Simulation summary

| Crystal | Symmetry | System | Method | Remark | Result |
|---|---|---|---|---|---|
| NbSi2 | P6222 | V migration by the vacancy mechanism, on Nb's site, paired with a vacancy of Nb | optB86b-vdW on r2SCAN geometries | not checked against measurements; an upper bound; activation energies built on it missed their lab check | migration barrier (along [001]) 4.79 eV; upper bound on the migration barrier (in all three dimensions) 4.91 eV; top of the highest hop in which the guest moves (above the lowest guest-vacancy pair) 4.33 eV |
| Ni2Al3 | #164 | Cu diffusion via vacancies, on Ni's site, paired with a vacancy of Ni | r²SCAN | not checked against measurements; activation energies built on it missed their lab check | migration barrier (within the (001) plane) 2.87 eV; upper bound on the migration barrier (in all three dimensions) 2.88 eV; top of the highest hop in which the guest moves (above the lowest guest-vacancy pair) 2.08 eV |
| HfB2 | #191 | migration of the Ta interstitial | PBEsol on r2SCAN geometries | not checked against measurements; a lower path may be missing | migration barrier (within the (001) plane) 1.65 eV; upper bound on the migration barrier (in all three dimensions) 2.20 eV; migration barrier as a true interstitial, never resting on a host atom's site 1.85 eV |
| ZrN | Fm-3m | Cd migration by the vacancy mechanism, on Zr's site, paired with a vacancy of Zr | optB86b-vdW on r2SCAN geometries | not checked against measurements; activation energies built on it missed their lab check | migration barrier (in all three dimensions) 4.03 eV; top of the highest hop in which the guest moves (above the lowest guest-vacancy pair) 1.14 eV |
| ZrC | #225 | migration of the Ge interstitial | RPBE on r2SCAN geometries | not checked against measurements | migration barrier (in all three dimensions) 3.01 eV; solution energy at the highest saddle (against bulk Ge) 8.49 eV; energy of the true interstitial above the lowest form, where it takes a host atom's site 1.33 eV; migration barrier as a true interstitial, never resting on a host atom's site 1.68 eV |
| MoN | #62 | Cr diffusion via vacancies, on Mo's site, paired with a vacancy of Mo, axes b < c < a | RPBE on r2SCAN geometries | not checked against measurements; the perfect host can distort, which makes this less sure; activation energies built on it missed their lab check | migration barrier (along [010]) 2.34 eV; upper bound on the migration barrier (within the (100) plane) 2.64 eV; upper bound on the migration barrier (in all three dimensions) 3.04 eV; top of the highest hop in which the guest moves (above the lowest guest-vacancy pair) 1.74 eV |
| Ta2C | #164 | migration of the Re interstitial | r²SCAN | not checked against measurements | migration barrier (within the (001) plane) 2.71 eV; upper bound on the migration barrier (in all three dimensions) 3.75 eV; solution energy at the highest saddle (against bulk Re) 10.20 eV |
| diffusion of the pair of substitutional Cl and a vacancy on Ir sites along the Σ3 (111)[1-10] symmetric tilt grain boundary in CsCl-type IrAl | - | - | PBEsol | not checked against measurements; a lower path may exist | migration barrier (along [1-10]) 3.10 eV; migration barrier (along [11-2]) 3.10 eV; migration barrier in the easiest direction minus the bulk's -1.62 eV; migration barrier in the easiest direction minus the bulk's, plus the segregation energy -4.18 eV |
| diffusion of the pair of substitutional Cl and a vacancy on Si sites along the coincidence interface of tetragonal WSi2(110) with Ti-terminated TiN(111) | - | matched at 4:9 surface cells, rotated by 0.2°, TiN strained by 1.2% and 0.4% | RPBE | the same calculation in r2SCAN missed its lab check; an idealized interface | migration barrier (along [-111]) 3.64 eV; migration barrier (in the plane, perpendicular to [-111]) 3.64 eV; migration barrier in the easiest direction minus the bulk's 2.28 eV; migration barrier in the easiest direction minus the bulk's, plus the segregation energy 0.07 eV |
| Mo3Si | #223 | Re diffusion via vacancies, on Mo's site, paired with a vacancy of Mo | r²SCAN | not checked against measurements; activation energies built on it missed their lab check | migration barrier (in all three dimensions) 3.14 eV; top of the highest hop in which the guest moves (above the lowest guest-vacancy pair) 3.14 eV |
| OsAl | #221 | Si diffusion via vacancies, starting from Si on Os's site and a vacancy of Os, whose lowest pair has Si moved to Al's site | RPBE on r2SCAN geometries | not checked against measurements; an upper bound; activation energies built on it missed their lab check | migration barrier (in all three dimensions) 2.39 eV; top of the highest hop in which the guest moves (above the lowest guest-vacancy pair) 1.53 eV |
| hafnon (HfSiO4) | - | migration of the Au interstitial, path: the lowest for long-range travel along one line, charge -1 | HSE06 | not checked against measurements | migration barrier 0.49 eV |
| WC | #187 | migration of the Sb interstitial | optB86b-vdW on r2SCAN geometries | not checked against measurements | migration barrier (within the (001) plane) 4.35 eV; upper bound on the migration barrier (in all three dimensions) 6.04 eV; solution energy at the highest saddle (against bulk Sb) 17.11 eV |
| MoC | #187 | Sn diffusion via vacancies, on Mo's site, paired with a vacancy of Mo | optB86b-vdW on r2SCAN geometries | not checked against measurements; activation energies built on it missed their lab check | migration barrier (within the (001) plane) 3.78 eV; upper bound on the migration barrier (in all three dimensions) 3.94 eV; top of the highest hop in which the guest moves (above the lowest guest-vacancy pair) 1.69 eV |
| α-quartz GeO2 | #152 | migration of the Pd interstitial, path: the lowest for long-range travel along one line, charge +2 | PBEsol | not checked against measurements | migration barrier 0.83 eV |
| RuTi | #221 | Hf diffusion via vacancies, on Ti's site, paired with a vacancy of Ti | optB86b-vdW on r2SCAN geometries | not checked against measurements; activation energies built on it missed their lab check | migration barrier (in all three dimensions) 2.70 eV; top of the highest hop in which the guest moves (above the lowest guest-vacancy pair) 2.70 eV |
| diffusion of the pair of substitutional S and a vacancy on Al sites along the (211) twin boundary in θ-CuAl2 | - | - | r²SCAN | not checked against measurements; a lower path may exist | migration barrier (along [01-1]) 0.92 eV; migration barrier (in the plane, perpendicular to [01-1]) 0.92 eV; migration barrier in the easiest direction minus the bulk's 0.02 eV; migration barrier in the easiest direction minus the bulk's, plus the segregation energy -0.55 eV |
| ZrSi2 | Cmcm | In migration by the interstitial mechanism, axes c < a < b | r²SCAN | not checked against measurements | migration barrier (within the (010) plane) 1.77 eV; migration barrier (in all three dimensions) 2.27 eV; solution energy at the highest saddle (against bulk In) 5.57 eV |
| diffusion of the Ti self-interstitial along the Σ13 (510)[001] symmetric tilt grain boundary in rock-salt TiN | - | - | r²SCAN | not checked against measurements | migration barrier (along [001]) 0.83 eV |
| Ni3Si | #221 | migration of the Pt interstitial | r²SCAN | not checked against measurements | migration barrier (in all three dimensions) 1.53 eV; solution energy at the highest saddle (against bulk Pt) 5.21 eV |
| ScAl | #221 | Pt diffusion via vacancies, on Sc's site, paired with a vacancy of Sc | optB86b-vdW on r2SCAN geometries | not checked against measurements; the whole cell distorts, so it may depend on the cell's size; an upper bound; activation energies built on it missed their lab check | migration barrier (in all three dimensions) 1.01 eV; top of the highest hop in which the guest moves (above the lowest guest-vacancy pair) 0.92 eV |
| WSi2 | #139 | Ge diffusion via vacancies, on Si's site, paired with a vacancy of Si | PBEsol on r2SCAN geometries | not checked against measurements; activation energies built on it missed their lab check | migration barrier (within the (001) plane) 0.81 eV; upper bound on the migration barrier (in all three dimensions) 1.41 eV; top of the highest hop in which the guest moves (above the lowest guest-vacancy pair) 0.55 eV |
| TiSi2 | #63 | Mo diffusion via vacancies, on Ti's site, paired with a vacancy of Ti, axes a < c < b | r²SCAN | not checked against measurements; activation energies built on it missed their lab check | migration barrier (along [001]) 5.37 eV; upper bound on the migration barrier (within the (010) plane) 5.53 eV; upper bound on the migration barrier (in all three dimensions) 6.90 eV; top of the highest hop in which the guest moves (above the lowest guest-vacancy pair) 5.37 eV |
| Ti2AlN | #194 | migration of the In interstitial | r²SCAN | not checked against measurements | migration barrier (within the (001) plane) 0.93 eV; upper bound on the migration barrier (in all three dimensions) 12.26 eV; solution energy at the highest saddle (against bulk In) 3.45 eV |